{"formula": "bare Co(0001) slab", "case": "surface Co atom (bonded to 9 Co, and to O of the adsorbate; 0.1 Å above the adsorbate-free surface's top heavy atom; one of 9 alike) beside reacted O3 (split into 3 × O (on Co)), adsorption density 1.19 nm⁻²", "xc": "r2SCAN on r2SCAN+rVV10 geometries", "remark": "other products may be lower", "ground-state Bader charge of Co [e]": 0.25, "final-state Bader charge of Co, including the core-hole charge [e]": 0.10, "ground-state local spin moment of Co [μB]": 1.89, "local spin moment ms(Co) with the core hole present [μB]": 0.56, "spread of the Co 2p3/2 initial-state shifts across like atoms (highest minus lowest) [eV]": 0.15}
{"formula": "bare CoSi2(111), ending in a Si-Co-Si trilayer", "case": "surface Co atom (bonded to H and 7 Si; 0.6 Å below the adsorbate-free surface's top heavy atom) beside reacted SiH(NMe2)3 (split into C6H18N3Si (on Co and Si) and H (on Co)), coverage 0.91 per nm²", "xc": "r2SCAN on r2SCAN+rVV10 geometries", "remark": "other products may be lower", "ground-state Bader charge of Co [e]": -0.94, "final-state Bader charge of Co, including the core-hole charge [e]": -0.70}